| Crystal | Symmetry | Case | Theory | Remark | Result | observed |
|---|---|---|---|---|---|---|
| AuTlSb | Pna21, No. 33 | - | HSE06 | - | density of states within about 0.4 eV of the Fermi level 0.222 states/eV per atom | - |
| HfZrO | P2/m | - | PBEsol | - | density of states within about 0.4 eV of the Fermi level 0.441 states/eV per atom; shear modulus (Hill average) 108.9 GPa; Young's modulus (Hill average) 270.5 GPa; energy of mixing from Zr2O and Hf2O in the Pnnm structure 2.401 meV/atom; Poisson's ratio (Hill average) 0.242; longitudinal speed of sound in a polycrystal 5.546 km/s | - |
| Ti8PbSi3N4 | R-3m, No. 166 | - | MACE-MPA-0 (machine-learned potential) | - | elastic constant C44 64.13 GPa; highest zone-centre vibration of the computed cell 562.5 cm⁻¹; Poisson's ratio (Hill average) 0.302; longitudinal speed of sound in a polycrystal 6.893 km/s; transverse speed of sound in a polycrystal 3.674 km/s; elastic Debye temperature 516.3 K | - |
| TaW5Mo6 | Immm, No. 71 | neutral W_Mo (next to 2 Ta and 6 W), supercell size: 24 atoms, reference: pure elements | r²SCAN | - | formation energy 0.07 eV | - |
| Ru3CuNiAl5 | Pm, No. 6 | - | r²SCAN+rVV10 | doubtful: it includes the strain energy of another functional's geometry | formation energy -0.69 eV per atom | - |
| MgNb2Ir2 | P4/mbm, No. 127 | (100) slab, t_film = 3.8 Å | PBEsol | - | surface energy 2.46 J/m² | - |
| MnFeS2 | P-4m2 | sheet, 2 layers | rVV10 | doubtful: the average over energy may be far from the value at the Fermi level itself, and can even change the other way | density of states within about 0.2 eV of the Fermi level 0.643 states/eV per atom | - |
| CaY2Ag6 | P6/mmm, No. 191 | (10-10) slab, t_film = 14.0 Å | PBEsol | - | surface energy 1.18 J/m² | - |
| Au2InSn3 | P-6m2, No. 187 | Al_Sn (site 4 of 4), substitution level 1/18 | LDA | doubtful: it includes the strain energy of another functional's geometry | substitution energy -0.22 eV | - |
| Ba2GaSn6 | Fm-3m, No. 225 | - | r²SCAN+SOC | doubtful | density of states within about 0.2 eV of the Fermi level 0.376 states/eV per atom | - |
| Ge2Si | Cm, No. 8 | Sb_Ge (next to 2 Ge and 2 Si), substitution level 1/24 | SCAN+rVV10 | - | calculated widest gap near the Fermi level 0.294 eV; calculated gap between filled and empty levels 0.000 eV | - |
| MgPb2SSe2 | P3m1 | (11-20) surface, 6.1 Å film | HSE06 | - | surface energy 0.46 J/m² | - |
| FeBi2O6 | P42/mnm, No. 136 | As_Bi, substitution level 1/8 | r²SCAN | - | density of states within about 0.4 eV of the Fermi level 0.129 states/eV per atom; spin polarisation near the Fermi level -41.20 %; net spin moment of the cell 16.84 μB; largest spin moment on one atom 3.895 μB | - |
| MgZnO2 | Pmc21 | neutral O vacancy (site 2 of 2), 32-atom cell | r²SCAN0 | - | calculated widest gap near the Fermi level 4.240 eV; calculated gap between filled and empty levels 4.240 eV | Mg0.5Zn0.5O (alloy): band gap 4.5 eV (film) |
| Pt4S3Se3Te2 | P1, No. 1 | As_Te (site 1 of 2), substitution level 1/4 | r²SCAN+D3(BJ)+SOC | doubtful: it includes the strain energy of another functional's geometry | substitution energy 0.19 eV | - |
| Ni3AsS | - | (010)-oriented film, thickness ≈ 13 Å, indices referred to the ordered cell, Se substituted for the outermost S | HSE06 | - | density of states within about 0.2 eV of the Fermi level 0.471 states/eV per atom | - |
| TaRuCo2 | I4/mmm, No. 139 | (100) slab, t_film = 3.7 Å | LDA | doubtful | work function 4.16 eV | - |
| Mn3Cr5Fe3Si5 | R3m, No. 160 | - | PBEsol | doubtful | volume 11.0 Å³ per atom | - |
| ScIn3GaN5 | R3m, No. 160 | (11-20) slab, t_film = 5.2 Å | r²SCAN | - | calculated band gap 0.83 eV | - |
| SrAgCu2Sb2 | P-3m1, No. 164 | (10-10) slab, t_film = 11.4 Å | r²SCAN | - | mean distance to the nearest neighbour 2.681 Å; distance between the film's outermost nuclei 10.83 Å; shortest distance between two atoms 2.434 Å | - |
| Rh5NiAl4 | P4/mmm, No. 123 | (110) slab, t_film = 8.4 Å | r²SCAN | - | surface energy 2.12 J/m² | - |
| SrLaAgS2Te | Cmcm, No. 63 | neutral S_Ag, supercell size: 36 atoms, reference: pure elements | SevenNet-0 (machine-learned potential) | - | formation energy 0.95 eV | - |
| Cu2MoCl6 | - | 2D form | HISS | doubtful | calculated widest gap near the Fermi level 1.527 eV | - |
| 1T-platinum(IV) sulfide | - | Be_Pt, substitution level 1/9 | r²SCAN+rVV10 | doubtful: the k-mesh, or the interpolation on it, may be too coarse | change in volume per atom -5.717 % | - |